Simulation summary

SnLa2S5 (Pbam, orthorhombic) was studied in Boltzmann equation in r2SCAN, where its orientation-averaged phonon thermal conductivity at 300 K from r²SCAN Boltzmann transport calculations equals 2.20 W/mK.
Within Boltzmann equation in r2SCAN, SrPbGeSe4 (Ama2) (temperature: 300) is found to have an orientation-averaged phonon thermal conductivity at 300 K from r²SCAN Boltzmann transport calculations of 0.35 W/mK.
Within Boltzmann equation in r2SCAN, ULu2O6 (Immm, orthorhombic) is found to have an orientation-averaged phonon thermal conductivity at 300 K from r²SCAN Boltzmann transport calculations of 8.24 W/mK.
ReNaN2 (P63/mmc, hexagonal) (temperature: 300) was studied in Boltzmann equation in r2SCAN, where its orientation-averaged phonon thermal conductivity at 300 K from r²SCAN Boltzmann transport calculations equals 70.89 W/mK and its proportion of κL due to wave-like phonon tunnelling at 300 K (Boltzmann equation, r2SCAN) equals 0.0 %.
CaNb2O4 (Pbcm) (temperature: 300) was studied in Boltzmann equation in r2SCAN, where its orientation-averaged phonon thermal conductivity at 300 K from r²SCAN Boltzmann transport calculations equals 16.16 W/mK, its lowest directional κL at 300 K (r2SCAN) equals 4.63 W/mK, its κL,max/κL,min (r2SCAN, 300 K) equals 4.8, its r2SCAN average phonon linewidth-to-frequency ratio at 300 K equals 0.6 % and its proportion of κL due to wave-like phonon tunnelling at 300 K (Boltzmann equation, r2SCAN) equals 2 %.
Within Boltzmann equation in r2SCAN, K2NaZn3P3 (P-6m2) (temperature: 300) is found to have an orientation-averaged phonon thermal conductivity at 300 K from r²SCAN Boltzmann transport calculations of 3.46 W/mK.
GaAgO2 (Pna21, orthorhombic) (temperature: 300) was studied in Boltzmann equation in r2SCAN, where its orientation-averaged phonon thermal conductivity at 300 K from r²SCAN Boltzmann transport calculations equals 0.90 W/mK.
NiSrO2 (Cmcm, orthorhombic) was studied in Boltzmann equation in r2SCAN+U, where its orientation-averaged phonon thermal conductivity at 300 K from r²SCAN Boltzmann transport calculations equals 5.66 W/mK.
Within Boltzmann equation in r2SCAN, ferroelectric LiNbO3 (R3c) (temperature: 300, grain: 20) is found to have an orientation-averaged phonon thermal conductivity at 300 K from r²SCAN Boltzmann transport calculations of 4.56 W/mK and a lattice contribution to the thermal conductivity κ_lat (300 K, 20 nm grains, r2SCAN) of 2.7 W/mK. When it is measured, the thermal conductivity is 4.6 W/(m K).
KBeB3N4 (P-6m2) (temperature: 300) was studied in Boltzmann equation in r2SCAN, where its orientation-averaged phonon thermal conductivity at 300 K from r²SCAN Boltzmann transport calculations equals 18.46 W/mK, its lowest directional κL at 300 K (r2SCAN) equals 2.55 W/mK, its κL,max/κL,min (r2SCAN, 300 K) equals 10.4, its r2SCAN average phonon linewidth-to-frequency ratio at 300 K equals 4.0 % and its proportion of κL due to wave-like phonon tunnelling at 300 K (Boltzmann equation, r2SCAN) equals 1 %.
Within Boltzmann equation in r2SCAN, ZrBaTe3 (Pnma, orthorhombic) (temperature: 300) is found to have an orientation-averaged phonon thermal conductivity at 300 K from r²SCAN Boltzmann transport calculations of 1.04 W/mK.
Within Boltzmann equation in r2SCAN+rVV10, PdSO3 (P21/m, monoclinic) is found to have an orientation-averaged phonon thermal conductivity at 300 K from r²SCAN Boltzmann transport calculations of 5.57 W/mK, a lattice thermal conductivity along the least conductive direction at 300 K (BTE, r2SCAN) of 1.22 W/mK, a proportion of κL due to wave-like phonon tunnelling at 300 K (Boltzmann equation, r2SCAN) of 5 %, a mean relative phonon linewidth at 300 K (dispersion-corrected r2SCAN) of 2.7 % and a r2SCAN+rVV10 anisotropy ratio (max/min) of the lattice thermal conductivity at 300 K of 7.7.
Na2ZnSiO4 (Pc) (temperature: 300) was studied in Boltzmann equation in r2SCAN, where its orientation-averaged phonon thermal conductivity at 300 K from r²SCAN Boltzmann transport calculations equals 5.30 W/mK, its lowest directional κL at 300 K (r2SCAN) equals 4.15 W/mK, its κL,max/κL,min (r2SCAN, 300 K) equals 1.6, its r2SCAN average phonon linewidth-to-frequency ratio at 300 K equals 2.5 % and its proportion of κL due to wave-like phonon tunnelling at 300 K (Boltzmann equation, r2SCAN) equals 7 %.
Within Boltzmann equation in r2SCAN+rVV10, cotunnite-type SrCl2 (temperature: 300) is found to have an orientation-averaged phonon thermal conductivity at 300 K from r²SCAN Boltzmann transport calculations of 0.98 W/mK. Experimentally, SrCl2 (Fm-3m) has a thermal conductivity of 2.2074 W/(m K) (ceramic, 299.01 K, hot pressed with 3 vol% TiO2, corrected for TiO2 and radiation, radial heat flow).
Pt2BaO4 (Pnma, orthorhombic) (temperature: 300) was studied in Boltzmann equation in r2SCAN, where its orientation-averaged phonon thermal conductivity at 300 K from r²SCAN Boltzmann transport calculations equals 10.65 W/mK, its lowest directional κL at 300 K (r2SCAN) equals 3.69 W/mK, its κL,max/κL,min (r2SCAN, 300 K) equals 5.6, its r2SCAN average phonon linewidth-to-frequency ratio at 300 K equals 0.7 % and its proportion of κL due to wave-like phonon tunnelling at 300 K (Boltzmann equation, r2SCAN) equals 2 %.
NaAg2SbO4 (P2/c) (temperature: 300) was studied in Boltzmann equation in r2SCAN, where its orientation-averaged phonon thermal conductivity at 300 K from r²SCAN Boltzmann transport calculations equals 1.28 W/mK.
Within Boltzmann equation in r2SCAN, Cu2Sr2Li9N5 (Cmmm, orthorhombic) (temperature: 300) is found to have an orientation-averaged phonon thermal conductivity at 300 K from r²SCAN Boltzmann transport calculations of 6.55 W/mK, a r2SCAN average phonon linewidth-to-frequency ratio at 300 K of 2.8 % and a proportion of κL due to wave-like phonon tunnelling at 300 K (Boltzmann equation, r2SCAN) of 7 %.
Within Boltzmann equation in r2SCAN+rVV10, Y2CBr2 (P-3m1) (temperature: 300) is found to have an orientation-averaged phonon thermal conductivity at 300 K from r²SCAN Boltzmann transport calculations of 7.20 W/mK, a lattice thermal conductivity along the least conductive direction at 300 K (BTE, r2SCAN) of 1.29 W/mK, a r2SCAN+rVV10 anisotropy ratio (max/min) of the lattice thermal conductivity at 300 K of 7.9, a mean relative phonon linewidth at 300 K (dispersion-corrected r2SCAN) of 1.7 % and a proportion of κL due to wave-like phonon tunnelling at 300 K (Boltzmann equation, r2SCAN) of 1 %.
Within Boltzmann equation in r2SCAN+rVV10, In2Mg2SeS4 (P-3m1, trigonal) is found to have an orientation-averaged phonon thermal conductivity at 300 K from r²SCAN Boltzmann transport calculations of 6.53 W/mK, a lattice thermal conductivity along the least conductive direction at 300 K (BTE, r2SCAN) of 1.61 W/mK, a proportion of κL due to wave-like phonon tunnelling at 300 K (Boltzmann equation, r2SCAN) of 2 %, a mean relative phonon linewidth at 300 K (dispersion-corrected r2SCAN) of 2.3 % and a r2SCAN+rVV10 anisotropy ratio (max/min) of the lattice thermal conductivity at 300 K of 5.6.
Within Boltzmann equation in r2SCAN, SmPrO2Te (P4/nmm, tetragonal) (temperature: 300) is found to have an orientation-averaged phonon thermal conductivity at 300 K from r²SCAN Boltzmann transport calculations of 6.30 W/mK, a lowest directional κL at 300 K (r2SCAN) of 2.53 W/mK, a κL,max/κL,min (r2SCAN, 300 K) of 3.2, a r2SCAN average phonon linewidth-to-frequency ratio at 300 K of 1.4 % and a proportion of κL due to wave-like phonon tunnelling at 300 K (Boltzmann equation, r2SCAN) of 2 %.
Within Boltzmann equation in r2SCAN+D4, NbTaSe2Cl2 (P3m1, trigonal) (temperature: 300) is found to have an orientation-averaged phonon thermal conductivity at 300 K from r²SCAN Boltzmann transport calculations of 32.77 W/mK, a lattice thermal conductivity along the least conductive direction at 300 K (BTE, r2SCAN) of 0.66 W/mK and a proportion of κL due to wave-like phonon tunnelling at 300 K (Boltzmann equation, r2SCAN) of 0.0 %.
NbTaS2Cl2 (P3m1, trigonal) (temperature: 300) was studied in Boltzmann equation in r2SCAN+rVV10, where its orientation-averaged phonon thermal conductivity at 300 K from r²SCAN Boltzmann transport calculations equals 46.31 W/mK, its lattice thermal conductivity along the least conductive direction at 300 K (BTE, r2SCAN) equals 1.78 W/mK and its proportion of κL due to wave-like phonon tunnelling at 300 K (Boltzmann equation, r2SCAN) equals 0.0 %.
ReSr2NaO6 (P21/c, monoclinic) (temperature: 300) was studied in Boltzmann equation in r2SCAN, where its orientation-averaged phonon thermal conductivity at 300 K from r²SCAN Boltzmann transport calculations equals 2.11 W/mK, its lattice thermal conductivity along the least conductive direction at 300 K (BTE, r2SCAN) equals 1.80 W/mK and its ratio of largest to smallest principal lattice thermal conductivity at 300 K from the phonon Boltzmann equation at the r²SCAN level equals 1.36.
Tb2CdO2Cl4 (P-3m1) (temperature: 300) was studied in Boltzmann equation in r2SCAN+rVV10, where its orientation-averaged phonon thermal conductivity at 300 K from r²SCAN Boltzmann transport calculations equals 7.28 W/mK, its lattice thermal conductivity along the least conductive direction at 300 K (BTE, r2SCAN) equals 0.66 W/mK, its r2SCAN+rVV10 anisotropy ratio (max/min) of the lattice thermal conductivity at 300 K equals 16.1, its mean relative phonon linewidth at 300 K (dispersion-corrected r2SCAN) equals 2.1 % and its proportion of κL due to wave-like phonon tunnelling at 300 K (Boltzmann equation, r2SCAN) equals 2 %.